Formula; Space group; Functional; Result
Ba2ZnSe3; Pnma; r²SCAN+rVV10; "average QTAIM charge of Ba 1.45 e; average QTAIM charge of Zn 0.75 e; average QTAIM charge of Se -1.21 e"
(NH4)2CrF5·6H2O; P-3c1; r²SCAN+U+rVV10; "average QTAIM charge of N -1.25 e; average QTAIM charge of H 0.61 e; average QTAIM charge of Cr 1.97 e; average QTAIM charge of O -1.28 e; average QTAIM charge of F -0.80 e"
AgEuCeSi3; Fmmm; r2SCAN; "average QTAIM charge of Ce 1.45 e; average QTAIM charge of Eu 1.34 e; average QTAIM charge of Ag -0.76 e; average QTAIM charge of Si -0.68 e"
CaLaO4; Cm; r2SCAN; "average QTAIM charge of Ca 1.60 e; average QTAIM charge of La 2.09 e; average QTAIM charge of O -0.92 e"
RbZnBP2O8; P-1; r2SCAN; "average QTAIM charge of Rb 0.92 e; average QTAIM charge of Zn 1.40 e; average QTAIM charge of B 2.46 e; average QTAIM charge of P 3.89 e; average QTAIM charge of O -1.57 e"
Sn2PtBa2; C2/m; r2SCAN; "average QTAIM charge of Ba 1.21 e; average QTAIM charge of Pt -1.40 e; average QTAIM charge of Sn -0.50 e"
ScYSb; I4/mmm; r²SCAN+rVV10; "average QTAIM charge of Y 1.47 e; average QTAIM charge of Sc 0.81 e; average QTAIM charge of Sb -2.28 e"
CaSrCs2Br6; Fm-3m; r²SCAN+rVV10; "average QTAIM charge of Cs 0.88 e; average QTAIM charge of Sr 1.57 e; average QTAIM charge of Ca 1.55 e; average QTAIM charge of Br -0.81 e"
Sn3Au8La3; Immm; r2SCAN; "average QTAIM charge of La 1.71 e; average QTAIM charge of Au -0.71 e; average QTAIM charge of Sn 0.19 e"
Ga4InPt3La2; P-4m2; r2SCAN; "average QTAIM charge of La 1.63 e; average QTAIM charge of Pt -1.44 e; average QTAIM charge of In 0.12 e; average QTAIM charge of Ga 0.24 e"
Sc6PtS4; Cmcm; r2SCAN; "average QTAIM charge of Pt -2.82 e; average QTAIM charge of Sc 1.55 e; average QTAIM charge of S -1.62 e"
C14H11ClN2OS; P-1; r²SCAN+rVV10; "average QTAIM charge of C 0.17 e; average QTAIM charge of H 0.15 e; average QTAIM charge of O -1.22 e; average QTAIM charge of N -1.32 e; average QTAIM charge of S 0.06 e; average QTAIM charge of Cl -0.27 e"
rock-salt EuO; -; r2SCAN; "average QTAIM charge of Eu 1.47 e; average QTAIM charge of O -1.47 e"
IrRu4V5; P4/mmm; r2SCAN; "average QTAIM charge of V 1.13 e; average QTAIM charge of Ru -1.10 e; average QTAIM charge of Ir -1.27 e"
AuSr2; Pnma; r2SCAN; "average QTAIM charge of Sr 1.18 e; average QTAIM charge of Au -2.36 e"
Cu3CeCs2F12; R-3m; r²SCAN+U; "average QTAIM charge of Cs 0.95 e; average QTAIM charge of Ce 2.61 e; average QTAIM charge of Cu 1.46 e; average QTAIM charge of F -0.74 e"
Al3Ga3Zr2; Pmmm; r2SCAN; "average QTAIM charge of Zr 1.06 e; average QTAIM charge of Ga -0.85 e; average QTAIM charge of Al 0.15 e"
C13H19N3O2; P21; r²SCAN+rVV10; "average QTAIM charge of C 0.21 e; average QTAIM charge of H 0.03 e; average QTAIM charge of O -1.09 e; average QTAIM charge of N -0.40 e"
InMg3Sr2; R-3m; r2SCAN; "average QTAIM charge of Sr 1.21 e; average QTAIM charge of Mg -0.04 e; average QTAIM charge of In -2.29 e"
IrNi3La2Ge4; P-4m2; r2SCAN; "average QTAIM charge of La 1.55 e; average QTAIM charge of Ni -0.38 e; average QTAIM charge of Ir -1.07 e; average QTAIM charge of Ge -0.22 e"
GaAu2La; P6_3/mmc; r2SCAN; "average QTAIM charge of La 1.68 e; average QTAIM charge of Au -0.96 e; average QTAIM charge of Ga 0.25 e"
Y2NaKF8; Pmmm; r2SCAN; "average QTAIM charge of K 0.88 e; average QTAIM charge of Na 0.92 e; average QTAIM charge of Y 2.42 e; average QTAIM charge of F -0.83 e"
Pd14YSb; P4/mmm; r2SCAN; "average QTAIM charge of Y 1.72 e; average QTAIM charge of Pd -0.17 e; average QTAIM charge of Sb 0.66 e"
Y8As3PS3; R-3m; r2SCAN; "average QTAIM charge of Y 1.63 e; average QTAIM charge of As -2.00 e; average QTAIM charge of P -2.03 e; average QTAIM charge of S -1.67 e"
C10H14N2O4S; P-1; r²SCAN+rVV10; "average QTAIM charge of C 0.58 e; average QTAIM charge of H 0.08 e; average QTAIM charge of O -1.19 e; average QTAIM charge of N -1.32 e; average QTAIM charge of S 0.40 e"
Cu2Si2AsP3; C2; r2SCAN; "average QTAIM charge of Cu 0.29 e; average QTAIM charge of Si 1.80 e; average QTAIM charge of As -0.68 e; average QTAIM charge of P -1.17 e"
GaZnPtSr; R3m; r2SCAN; "average QTAIM charge of Sr 1.40 e; average QTAIM charge of Pt -1.54 e; average QTAIM charge of Zn -0.06 e; average QTAIM charge of Ga 0.20 e"
EuSc3B4O12; C2/c; r2SCAN; "average QTAIM charge of Eu 2.18 e; average QTAIM charge of Sc 2.18 e; average QTAIM charge of B 2.42 e; average QTAIM charge of O -1.54 e"
MoZrO5; C2/c; r2SCAN; "average QTAIM charge of Zr 2.73 e; average QTAIM charge of Mo 2.77 e; average QTAIM charge of O -1.10 e"
SrSb3; C2/m; r²SCAN+rVV10; "average QTAIM charge of Sr 1.41 e; average QTAIM charge of Sb -0.47 e"
MgCsSbS3; P2_1/m; r²SCAN+rVV10; "average QTAIM charge of Cs 0.82 e; average QTAIM charge of Mg 1.66 e; average QTAIM charge of Sb 1.27 e; average QTAIM charge of S -1.25 e"
Pd3Zr2; Cmcm; r2SCAN; "average QTAIM charge of Zr 1.68 e; average QTAIM charge of Pd -1.12 e"